Calculated properties

Task: estimate the r2SCAN result for Sb_Ti in tetragonal PZT 50/50 (space group P4mm, #99) (1 in every 4 substituted).
Answer: M_tot per cell 1 μB and maximum local spin moment 0.260 μB

Task: estimate the LDA result for hexagonal Hf2TaNbN4 (space group P-6m2, #187).
Answer: density of electronic states g(E) within roughly 0.4 eV on either side of the Fermi level 0.347 states/eV per atom

Q: What does PET-OMAD-S (machine-learned potential) give for triclinic LiZnPTe3Se (space group P1, #1) (remark: doubtful: the cell and its end members may not have kept one structure)?
A: The LiZnPTe4–LiZnPSe4 mixing energy (I-4 endmembers as reference) is -9.427 meV atom⁻¹.

Task: estimate the PBEsol result for Si substituting for Al (site 2 of 2) in Al2GaP3 (space group P3m1) (1 in 8).
Answer: computed E_LUMO − E_HOMO 0.000 eV

Q: What does LDA give for a sheet of GeBi2Te4 (space group R-3m) (2 layers)?
A: The valence band maximum below the vacuum level is 4.91 eV.

Q: What does PBE+D3(BJ) give for cubic AlGa3P4 (space group P-43m, #215)?
A: The AlP–GaP mixing energy (F-43m endmembers as reference) is 2.327 meV atom⁻¹.

Task: estimate the PBE+D3 result for the (100) surface of tetragonal CsO2 (space group I4/mmm) (8.9 Å film).
Answer: density of electronic states g(E) within roughly 0.2 eV on either side of the Fermi level 2.213 states/eV per atom

Q: What does rVV10 give for a sheet of monoclinic NbSnS3Se (space group Cm, #8) (2-layer)?
A: The cleaving energy is 0.39 J/m².